Computed values

| Formula | Space group | Case | Method | Remark | Result |
|---|---|---|---|---|---|
| an N vacancy near the interface of SiO2 on Si3N4 | - | 0.3 Å into the amorphous Si3N4 from interface 2, at a site bonded to 3 Si | HISS | one site in one model; the same calculation in HSE06 missed its lab check | effective electron correlation energy, U_eff, of the defect in charge state 0 -1.35 eV |
| monoclinic ZrO2 | P21/c | interstitial F, net spin 1 μB at charge 0 and 0 μB at charge -1, in a metastable form at charge 0 | HSE06 | such energies were too low in their lab check | Eem for electron capture at q = 0 (vertical, if radiative) 2.43 eV |
| ZrO2 in the polar orthorhombic Pca2_1 structure with Y replacing 6.25% and Ti replacing 3.12% of the cations, charge-balanced by vacancies on 1.56% of the O sites | - | stress-free, one quasi-random Zr29Y2TiO63 cell, uniform polarization reversal with oxygen crossing the cation planes, through Pbcm | r²SCAN | the same calculation in r2SCAN+rVV10 missed its lab check; real films switch at far lower fields | intrinsic switching field from the maximum slope of the energy path, forward 14.1 MV/cm; intrinsic coercive field for backward switching, from the steepest slope of the energy path 15.1 MV/cm |
| fluorine–sulfur neutral-atom pair in isolation | - | lowest electronic state found | scalar-relativistic r2SCAN | - | highest occupied one-electron energy level at an internuclear separation of 0.35 Å -4.19 eV; highest occupied one-electron energy level at an internuclear separation of 0.4 Å -4.12 eV; highest occupied one-electron energy level at an internuclear separation of 0.45 Å -4.09 eV; highest occupied one-electron energy level at an internuclear separation of 0.5 Å -4.35 eV; highest occupied one-electron energy level at an internuclear separation of 0.6 Å -4.83 eV; highest occupied one-electron energy level at an internuclear separation of 0.7 Å -3.75 eV |
| gaseous SF3Br | - | name: bromotrifluorosulfur | ωB97M-V without VV10//ωB97X-D3(BJ) | - | dipole moment 0.94 D |
| w-ZnO:Mg with Mg at 41.7% of cation sites | - | stress-free, one quasi-random Zn28Mg20O48 cell, uniform polarization reversal through the layered hexagonal structure | r2SCAN+rVV10 | - | c-axis spontaneous polarization, half the polarization change on switching 81.5 μC/cm²; average displacement of the anions with respect to the cations 1.191 angstrom; effective charge of an anion over its travel -2.00 e |
| amorphous HfO2 with 6.7 OH/nm² | - | reaction O-H* + HfCp(OMe)3 → O-Hf(OMe)3* + CpH (HfCp(OMe)3 = (cyclopentadienyl)trimethoxohafnium) at a full inhibitor layer of bis(dimethylamino)dimethylsilane (bound by SiMe2(NMe2)2 + H* → SiC4H12N* + C2H7N; 1.7 per nm²), less one molecule per cell,, 1.19 nm² cell, gas at 10 Pa | transition-state theory on rev-vdW-DF2//r2SCAN+rVV10 | not checked against measurements; a higher saddle may lie on the way; one patch of a glass that a learned potential made; with estimated vibrations | log10 of the surface reaction rate constant relative to the adsorbed state, k in s⁻¹, T = 250 °C 2.7 |
| single W dopant replacing a host atom 4.0 Å under the Rh(110) surface | - | - | r2SCAN+rVV10 on rescaled rev-vdW-DF2 geometries | the same calculation in rev-vdW-DF2 missed its lab check on pure metals | E_sub (W replacing Rh, solid W and Rh as references) -1.19 eV; segregation energy relative to the equivalent site 5.2 Å below the surface (negative if this site is favored) -0.11 eV |